Cl₄OOsTl (C2/m, #12) (+1% biaxial strain in the (100) plane) was studied in r2SCAN+rVV10 (remark: without LO-TO splitting), where its highest Γ-point phonon frequency equals 714 cm⁻¹. CrRh₂ (Cmcm, #63) was studied in PBEsol, where its cell volume per atom equals 12.7 A^3/atom. NaTlI2 (R3m) was studied in r2SCAN+SOC, where its harmonic mean of the directional hole effective masses equals 0.852 mₑ. Ge₅Sn (Imm2, #44) (+4.5% biaxial strain in the (010) plane) was studied in LDA (remark: without LO-TO splitting), where its highest Γ-point phonon frequency equals 263 cm⁻¹. NO₂ (P-1, #2) (at 8 GPa) was studied in LDA, where its lowest zone-center optical phonon frequency (negative if imaginary) equals 154.4 cm⁻¹. Li3Tl (Fm-3m) (-0.5% biaxial strain in the (111) plane) was studied in HSE06, where its computed VBM–CBM gap equals 0.00 eV. Within HSE06, In₄SSb₄Zn (R3m, #160) (remark: doubtful: the gap is so narrow that the bands may be inverted) is found to have a conduction-band effective mass of 0.04 mₑ. CsZnTlF4 (I4mm) was studied in r2SCAN, where its lowest zone-center optical phonon frequency (negative if imaginary) equals 36.45 cm⁻¹, its relative permittivity ε_r (electronic contribution, averaged over directions) equals 2.775, its direction-averaged n(0) equals 1.666 and its optical anisotropy Δn (n_e − n_o) equals -0.039. Within LDA, Ag₃K₂NaSb₂ (R-3m, #166) is found to have a cell volume per atom of 27.0 A^3/atom. Ba4SnSiO8 (Pm) was studied in mTASK, where its computed VBM–CBM gap equals 5.23 eV. Within PBEsol, Mo₂Ti (Fmmm, #69) is found to have an aggregate shear-wave velocity V_S of 3.095 km s⁻¹ and a Debye temperature (elastic) of 415.2 K. Within rVV10, GeSbTe₃ (P2₁/m, #11) is found to have a lowest zone-center optical phonon frequency (negative if imaginary) of 33.09 cm⁻¹.